Relaxed structures from a DFT study of these cases:
- tris(tert-butoxy)(hydroxy)silane adsorbed on bare Cu(111)
- the reaction Si(OH)(OtBu)3 → C12H27O4Si* + H* (by O-H scission; Si(OH)(OtBu)3 = tris(tert-butoxy)(hydroxy)silane) on bare Cu(111)
- the reaction Si(OH)(OtBu)3 → C12H27O4Si* + H* (by C-H scission; Si(OH)(OtBu)3 = tris(tert-butoxy)(hydroxy)silane) on bare Cu(111)
- the reaction Si(OH)(OtBu)3 → Si(OtBu)3* + OH* (Si(OH)(OtBu)3 = tris(tert-butoxy)(hydroxy)silane) on bare Cu(111)

They can include metastable forms and reference structures, such as a clean host or a free molecule. Learned potentials proposed many of the starting structures, and made any amorphous part.

A slab (C12Cu108H28O4Si), relaxed in r2SCAN+rVV10 with the first 54 atoms held:
153
Lattice="13.0813 0 0 -6.5407 11.3288 0 0 0 30" pbc="T T F"
Cu 2.907 0 6
Cu 7.267 0 6
Cu 11.628 0 6
Cu 0.727 1.259 6
Cu 5.087 1.259 6
Cu 9.448 1.259 6
Cu -1.454 2.518 6
Cu 2.907 2.518 6
Cu 7.267 2.518 6
Cu 0.727 3.776 6
Cu 5.087 3.776 6
Cu 9.448 3.776 6
Cu -1.454 5.035 6
Cu 2.907 5.035 6
Cu 7.267 5.035 6
Cu -3.634 6.294 6
Cu 0.727 6.294 6
Cu 5.087 6.294 6
Cu -1.454 7.552 6
Cu 2.907 7.552 6
Cu 7.267 7.552 6
Cu -3.634 8.811 6
Cu 0.727 8.811 6
Cu 5.087 8.811 6
Cu -5.814 10.07 6
Cu -1.454 10.07 6
Cu 2.907 10.07 6
Cu 1.454 0 8.056
Cu 5.814 0 8.056
Cu 10.174 0 8.056
Cu -0.727 1.259 8.056
Cu 3.634 1.259 8.056
Cu 7.994 1.259 8.056
Cu 1.454 2.518 8.056
Cu 5.814 2.518 8.056
Cu 10.174 2.518 8.056
Cu -0.727 3.776 8.056
Cu 3.634 3.776 8.056
Cu 7.994 3.776 8.056
Cu -2.907 5.035 8.056
Cu 1.454 5.035 8.056
Cu 5.814 5.035 8.056
Cu -0.727 6.294 8.056
Cu 3.634 6.294 8.056
Cu 7.994 6.294 8.056
Cu -2.907 7.552 8.056
Cu 1.454 7.552 8.056
Cu 5.814 7.552 8.056
Cu -5.087 8.811 8.056
Cu -0.727 8.811 8.056
Cu 3.634 8.811 8.056
Cu -2.907 10.07 8.056
Cu 1.454 10.07 8.056
Cu 5.814 10.07 8.056
Cu -0.002 0.002 10.096
Cu 2.183 1.26 10.094
Cu 6.532 1.262 10.089
Cu 10.895 1.251 10.083
Cu 0.001 2.513 10.09
Cu 4.354 2.516 10.09
Cu 8.717 2.509 10.088
Cu -2.179 3.782 10.102
Cu 2.185 3.776 10.09
Cu 6.536 3.775 10.095
Cu -0.009 5.032 10.106
Cu 8.719 5.032 10.088
Cu 4.372 5.05 10.119
Cu -2.17 6.303 10.132
Cu 2.187 6.291 10.087
Cu 6.539 6.293 10.092
Cu -0.01 7.561 10.129
Cu 4.359 7.554 10.089
Cu 8.701 7.554 10.106
Cu -2.168 8.81 10.128
Cu 2.157 8.813 10.124
Cu 6.54 8.813 10.092
Cu -4.357 10.073 10.092
Cu 0 10.071 10.1
Cu 4.372 10.052 10.112
Cu -2.166 11.301 10.132
Cu 2.182 11.325 10.088
Cu 2.911 0.006 12.125
Cu 7.297 0.051 12.089
Cu 0.732 1.257 12.14
Cu 5.086 1.283 12.121
Cu 9.459 1.264 12.141
Cu 2.912 2.514 12.141
Cu 7.264 2.523 12.142
Cu 11.632 2.48 12.101
Cu 0.748 3.753 12.112
Cu 5.085 3.779 12.139
Cu 9.426 3.756 12.105
Cu 2.914 5.029 12.132
Cu 7.265 5.014 12.124
Cu 0.755 6.281 12.101
Cu 9.402 6.291 12.105
Cu 2.886 7.554 12.122
Cu -3.661 8.813 12.101
Cu -5.81 10.093 12.121
Cu 2.922 10.082 12.123
Cu 5.09 11.324 12.138
Cu -1.453 5.011 12.155
Cu 5.078 6.294 12.188
Cu -1.47 7.528 12.216
Cu 7.249 7.555 12.184
Cu 0.715 8.833 12.198
Cu 5.084 8.812 12.184
Cu -1.416 10.064 12.246
H 5.798 7.551 13.124
C -0.488 9.644 14.045
H 0.559 9.284 14.152
O -1.54 4.933 14.274
H -3.319 9.113 14.289
H -0.43 10.679 14.404
H -1.893 4.057 14.475
O -1.313 7.456 14.572
H 0.969 5.351 14.724
H 7.342 5.746 14.962
H 8.952 3.849 15.074
C -1.308 8.843 15.056
C -2.739 9.34 15.192
H -2.745 10.424 15.325
Si -1.775 6.124 15.402
C 1.343 5.66 15.705
H 1.448 6.746 15.708
H -0.04 3.329 15.795
H 2.338 5.223 15.821
O -3.319 6.313 15.803
C 7.446 5.913 16.037
H -3.245 8.867 16.034
C 9.059 4.005 16.152
H 7.306 6.978 16.23
H 0.405 8.549 16.36
C -0.624 8.905 16.422
H 10.05 3.676 16.481
C 8.82 5.468 16.508
H 8.322 3.371 16.649
H 6.662 5.354 16.552
O -0.898 5.768 16.712
C 0.283 3.664 16.783
C 0.43 5.18 16.826
H -0.607 9.943 16.76
H 1.242 3.186 16.993
H -1.156 8.312 17.169
H -0.44 3.332 17.53
C 9.008 5.708 18
C 0.95 5.636 18.18
H 1.016 6.724 18.213
H 8.853 6.763 18.23
H -3.063 5.431 18.305
H 1.942 5.221 18.366
H 8.291 5.119 18.574
H 0.277 5.306 18.973

A slab (C12Cu108H28O4Si), relaxed in r2SCAN+rVV10 with the first 54 atoms held:
153
Lattice="13.0813 0 0 -6.5407 11.3288 0 0 0 30" pbc="T T F"
Cu 2.907 0 6
Cu 7.267 0 6
Cu 11.628 0 6
Cu 0.727 1.259 6
Cu 5.087 1.259 6
Cu 9.448 1.259 6
Cu -1.454 2.518 6
Cu 2.907 2.518 6
Cu 7.267 2.518 6
Cu 0.727 3.776 6
Cu 5.087 3.776 6
Cu 9.448 3.776 6
Cu -1.454 5.035 6
Cu 2.907 5.035 6
Cu 7.267 5.035 6
Cu -3.634 6.294 6
Cu 0.727 6.294 6
Cu 5.087 6.294 6
Cu -1.454 7.552 6
Cu 2.907 7.552 6
Cu 7.267 7.552 6
Cu -3.634 8.811 6
Cu 0.727 8.811 6
Cu 5.087 8.811 6
Cu -5.814 10.07 6
Cu -1.454 10.07 6
Cu 2.907 10.07 6
Cu 1.454 0 8.056
Cu 5.814 0 8.056
Cu 10.174 0 8.056
Cu -0.727 1.259 8.056
Cu 3.634 1.259 8.056
Cu 7.994 1.259 8.056
Cu 1.454 2.518 8.056
Cu 5.814 2.518 8.056
Cu 10.174 2.518 8.056
Cu -0.727 3.776 8.056
Cu 3.634 3.776 8.056
Cu 7.994 3.776 8.056
Cu -2.907 5.035 8.056
Cu 1.454 5.035 8.056
Cu 5.814 5.035 8.056
Cu -0.727 6.294 8.056
Cu 3.634 6.294 8.056
Cu 7.994 6.294 8.056
Cu -2.907 7.552 8.056
Cu 1.454 7.552 8.056
Cu 5.814 7.552 8.056
Cu -5.087 8.811 8.056
Cu -0.727 8.811 8.056
Cu 3.634 8.811 8.056
Cu -2.907 10.07 8.056
Cu 1.454 10.07 8.056
Cu 5.814 10.07 8.056
Cu 0.001 0.011 10.116
Cu 4.362 0.003 10.086
Cu 2.172 1.271 10.115
Cu 6.549 1.258 10.086
Cu 10.9 1.256 10.087
Cu 0.002 2.521 10.114
Cu 4.347 2.517 10.12
Cu 8.728 2.515 10.094
Cu -2.17 3.801 10.111
Cu 2.171 3.77 10.12
Cu 6.551 3.771 10.085
Cu -0.001 5.031 10.142
Cu 4.367 5.03 10.083
Cu 8.729 5.035 10.094
Cu -2.178 6.305 10.107
Cu 2.157 6.291 10.112
Cu 6.543 6.288 10.087
Cu -0.011 7.541 10.139
Cu 4.359 7.547 10.089
Cu 8.718 7.55 10.089
Cu -2.172 8.794 10.12
Cu 2.177 8.81 10.086
Cu 6.534 8.805 10.086
Cu -4.368 10.073 10.081
Cu -0.001 10.07 10.091
Cu 4.357 10.06 10.088
Cu 2.182 11.323 10.091
Cu 7.278 0 12.134
Cu 5.122 1.244 12.126
Cu 9.435 1.245 12.127
Cu 7.273 2.511 12.127
Cu 11.573 2.508 12.095
Cu 5.13 3.782 12.124
Cu 9.425 3.777 12.124
Cu 7.264 5.034 12.128
Cu 2.957 5.063 12.085
Cu 5.105 6.302 12.122
Cu 9.415 6.294 12.123
Cu 7.251 7.546 12.123
Cu 2.92 7.576 12.109
Cu -3.66 8.808 12.101
Cu 0.739 8.833 12.121
Cu 5.082 8.805 12.133
Cu 7.253 10.035 12.123
Cu -1.442 10.079 12.116
Cu 2.905 10.07 12.133
Cu -3.616 11.291 12.091
Cu 5.053 11.304 12.126
Cu 0.668 1.16 12.179
Cu 3.02 2.514 12.191
Cu 0.673 3.83 12.168
Cu -1.498 5.071 12.219
Cu 0.75 6.314 12.22
Cu -1.467 7.573 12.24
O 1.454 2.493 13.438
H 3.23 5.608 14.265
H -2.341 9.882 14.343
H 1.361 2.515 14.395
H -1.169 2.708 14.435
H 9.483 3.464 14.369
Si -1.06 5.834 14.37
H -4.012 8.034 14.398
O 0.604 5.674 14.528
H 2.179 7.836 14.559
O -1.405 7.434 14.686
H 2.687 4.214 15.22
C 2.845 5.293 15.246
C -3.701 7.783 15.42
C -2.005 9.627 15.357
H -0.944 9.871 15.432
C -1.23 2.704 15.53
C 9.466 3.47 15.466
C 1.791 7.537 15.54
O -1.826 5.066 15.599
C 1.56 6.034 15.575
H -3.859 6.714 15.573
C -2.243 8.152 15.638
H 0.864 8.083 15.711
H 11.544 1.704 15.841
H 9.102 2.494 15.795
H 8.762 4.24 15.788
H -0.236 2.907 15.936
C 10.857 3.749 16.014
H 3.618 5.518 15.983
H -4.342 8.34 16.107
H -2.565 10.246 16.061
H 2.525 7.826 16.295
H 0.919 4.495 16.949
C 1.051 5.578 16.935
C -1.826 7.836 17.07
H 0.102 6.043 17.187
H -0.784 8.11 17.241
H -1.966 6.78 17.291
C 10.82 3.782 17.539
H 1.783 5.841 17.701
H -2.442 8.421 17.756
H 10.501 2.814 17.929
H -1.276 4.015 17.944
H 10.114 4.541 17.88
